a (130)-oriented RbPrCdSe3 surface in Cmcm, orthorhombic was studied in r2SCAN+rVV10, where its surface energy equals 0.4 J/m2.
Within r2SCAN+U, a (211)-oriented MoReO6 surface in Fm-3m, cubic is found to have a work function of 6.5 eV.
Within HSE, BiGa2Ge4SbTe12 in P1, triclinic is found to have a calculated band gap of 0.9 eV.
Experiment gives BAs (zincblende, F-43m) a thermal conductivity of 1000 W/(m K) (single crystal, grown by chemical vapor transport). Within HSE, BAs (boron arsenide) in P63mc, hexagonal (temperature: 300) is found to have a lattice thermal conductivity along c at 300 K by the Boltzmann equation in HSE06 of 694.85 W/(m K).
Within GGA-PBEsol, a (10-10)-oriented Ti5RhSb3 surface in P63/mcm, hexagonal is found to have a surface energy of 1.2 J/m2.
BeSiO3 in Aem2 (temperature: 300) was studied in r²SCAN, where its lattice thermal conductivity along c at 300 K by the Boltzmann equation in r2SCAN equals 43.58 W/(m K).
Al2Si7C7N2 in Pmn21 was studied in r²SCAN, where its bulk modulus equals 223 GPa.
Within r2SCAN+rVV10, Li2CaGe2Te4 in R-3m, rhombohedral is found to have a lowest optical vibration at Γ of 33 cm⁻¹, a highest vibration at Γ, with the longitudinal shift of 343 cm⁻¹ and a mean frequency of the polar vibrations of 40 cm⁻¹.
Within AMSET without the carriers' screening of phonons (r2SCAN's bands fitted to HSE06's, with spin-orbit coupling), anti-La2O3-type Mg3Sb2 is found to have a mobility of holes at 600 K by AMSET of 38 cm²/(V s), a peak power factor with holes at 600 K by AMSET of 5.8 μW/(cm K²), a Seebeck coefficient with 10¹⁹ holes per cm³ at 600 K by AMSET of 268 μV/K, a peak figure of merit with holes at 600 K for an assumed lattice of 0.27, a mobility of holes at 600 K by AMSET along the second-best axis of 13 cm²/(V s) and a rate at which polar phonons scatter holes in the pure crystal at 600 K of 135.1 per ps.
Sr3PbSeS3 in P4/nmm, tetragonal was studied in r2SCAN+rVV10, where its shear modulus equals 33 GPa and its Young's modulus equals 82 GPa.
Within r2SCAN+rVV10, TiNb5SnTe in Fmmm, orthorhombic is found to have a shear modulus of 70 GPa and a Young's modulus of 184 GPa.
In experiments on ZrNiSn (F-43m), the thermal conductivity is 11.14 W/(m K) (half-Heusler, 298 K) and the thermal conductivity is 11.4 W/(m K) (half-Heusler, 298 K). ZrNiSn (zirconium nickel tin) in F-43m, cubic (temperature: 300) was studied in Boltzmann equation in PET-MAD, on a structure that the potential relaxed and DFT didn't, where its share of the lattice thermal conductivity that is tunnelling between modes at 300 K by the Boltzmann equation in a learned potential equals 0.90 %, its share of the heat-carrying phonons' scattering that is by four-phonon collisions at 300 K by the Boltzmann equation in a learned potential equals 3.9 %, its free path beyond which half of the heat is carried at 300 K by the Boltzmann equation in a learned potential equals 36.5 nm, its lattice thermal conductivity along a at 300 K by the Boltzmann equation in a learned potential equals 14.44 W/(m K), its lattice thermal conductivity along b at 300 K by the Boltzmann equation in a learned potential equals 14.44 W/(m K) and its lattice thermal conductivity along c at 300 K by the Boltzmann equation in a learned potential equals 14.44 W/(m K).